monoclinic HfO2, F interstitial adjacent to the H interstitial, net magnetization 0 μB (q = 0), 1 μB (q = -1)
functional: HISS + one-dimensional multiphonon theory with HSE06 coupling
remark: one charge is never the lowest (negative U); from an extrapolated curve; such values missed their lab check badly, and real capture can be far faster
electron capture cross-section σ_n at 300 K via direct multiphonon emission, defect charge q = 0 before capture: 3.7e-16 cm²

4H-SiC (space group P63mc), vacancy of C next to a vacancy of Si, on the hexagonal site of Si and the quasi-cubic site of C, net spin 1 μB at charge +1 and 2 μB at charge 0
functional: DD-r2SCAN + one-dimensional multiphonon theory with HSE06 coupling
remark: the spin is unsure; may be a broken-symmetry spin state; other routes probably dominate; such values missed their lab check badly, and real capture can be far faster
σ_p(T = 300 K) for direct multiphonon capture of a hole at a defect of charge 0: 6.9e-20 cm²

beta-Si3N4 (space group P63/m, hexagonal), N-on-Si antisite, M_tot = 1 μ_B at q = 0, M_tot = 0 μ_B at q = -1, metastable state at q = 0
functional: DD-r2SCAN + one-dimensional multiphonon theory with HSE06 coupling
remark: from an extrapolated curve; other routes probably dominate; such values missed their lab check badly, and real capture can be far faster
σ_p(T = 300 K) for direct multiphonon capture of a hole at a defect of charge -1: 5.9e-17 cm²

wurtzite GaN (space group P63mc), Rh on Ga's site, net spin 1 μB at charge +1 and 2 μB at charge 0
functional: DD-r2SCAN + one-dimensional multiphonon theory with HSE06 coupling
remark: from an extrapolated curve; such values missed their lab check badly, and real capture can be far faster
σ_p(T = 300 K) for direct multiphonon capture of a hole at a defect of charge 0: 2e-18 cm²

diamond cubic Si, Te substitutional adjacent to a single vacancy, net magnetization 2 μB (q = 0), 1 μB (q = -1)
functional: HISS + one-dimensional multiphonon theory with HSE06 coupling
remark: the spin is unsure; such values missed their lab check badly, and real capture can be far faster
electron capture cross-section σ_n at 300 K via direct multiphonon emission, defect charge q = 0 before capture: 1.5e-15 cm²

alpha-quartz SiO2 (space group P3221, trigonal), Be-on-Si substitution, net magnetization 1 μB (q = -1), 0 μB (q = -2)
functional: HISS + one-dimensional multiphonon theory with HSE06 coupling
remark: the carrier changes its orbital on the way; from an extrapolated curve; other routes probably dominate; such values missed their lab check badly, and real capture can be far faster
σ_p(T = 300 K) for direct multiphonon capture of a hole at a defect of charge -2: 4.9e-21 cm²